First-principles data

formula; system; method; remark; on-site force constant of Y along the softest direction [eV/Å²]; on-site force constant of Y along the intermediate principal axis [eV/Å²]; on-site spring constant k_max of yttrium in the direction of greatest stiffness [eV/Å²]
zinc-blende boron arsenide; substitutional Y on the B site, net charge +2, off-centre Y in the optimised geometry; r2SCAN meta-GGA; "rough, as its electronic state depends on the k-points; sensitive to a small gap between the defect's levels"; 7.0; 20.7; 22.1